Computed values

missing O atom near the interface of an Al2O3 film on Ge(001), 2.5 Å into the amorphous Al2O3 from interface 1, the upper (001) face of Ge against Al2O3, total charge +1, reaction: H in the O vacancy → the vacancy + H on a nearby anion; HISS (remark: one path at one site in one model; an end point may not be fully relaxed; the path dips below its start; the path dips below its end; not checked against measurements); total-energy change from initial to final state 2.21 eV
As dangling bond with mixed Al/Ga/In back bonds (one of each) near the As-terminated In0.5Ga0.5As(001)/Al2O3 interface, 1.1 Å into the In0.5Ga0.5As from interface 1, the upper As-terminated (001) face of In0.5Ga0.5As against Al2O3, total charge 0, reaction: among the atoms of As-H + HF, a step that breaks As-H, Al-O and F-H and forms As-As, O-Al, O-Al, Al-O, Al-O and H-H; RPBE (remark: one path at one site in one model; an end point may not be fully relaxed; may include a change elsewhere in the stack; not checked against measurements); total-energy change from initial to final state -1.61 eV
undercoordinated Si atom (two bonds to O, one to Si, one dangling) near the boundary between SiO2 and the (110) surface of Si0.75Ge0.25 strained to a Si substrate, 1.4 Å into the amorphous SiO2 from interface 1, total charge 0, reaction: Si-F + H2O → Si-OH + HF; r²SCAN (remark: one path at one site in one model; an end point may not be fully relaxed; the reactants have a lower arrangement; not checked against measurements); total-energy change from initial to final state -0.41 eV
three-Hf-backed O dangling-bond trap near the amorphous HfO2/single-layer WS2 interface, 1.8 Å into the amorphous HfO2 from interface 1, total charge 0, reaction: O-H + H′2 → O-H′ + HH′; HSE06+D3(BJ) (remark: one path at one site in one model; an end point may not be fully relaxed; the path dips below its start; not checked against measurements); total-energy change from initial to final state 0.00 eV
O vacancy close to the interface between Al2O3 and 4H-SiC(0001), 0.5 Å into the amorphous Al2O3 from interface 2, the C face, (000-1), of 4H-SiC against Al2O3, total charge +1, reaction: H in the O vacancy → the vacancy + H on a nearby anion; HISS (remark: one path at one site in one model; the reactants have a lower arrangement; the products have a lower arrangement; not checked against measurements); total-energy change from initial to final state 2.02 eV
near-interface Si dangling bond with three C neighbours in SiO2 on the polar 4H-SiC surfaces, 0.8 Å into the 4H-SiC from interface 1, the Si face, (0001), of 4H-SiC against SiO2, total charge 0, reaction: among the atoms of Si-H + H2S, a step that breaks Si-H and S-H and forms Si-H, Si-S and O-H; HISS (remark: one path at one site in one model; not checked against measurements); total-energy change from initial to final state 1.04 eV